We ran r2SCAN+rVV10 on bis(tert-butylimido)bis(dimethylamido)molybdenum adsorbed on a full inhibitor layer of acetylacetone (enol) (bound by Hacac → C5H7O2* + ½ H2; 3.4 per nm²), less one molecule per cell, on clean TiN(100) (supercell area of 1.78 nm²) (remark: not checked against measurements) and found that its adsorption energy for molecular (undissociated) adsorption, negative if favourable is -0.84 eV.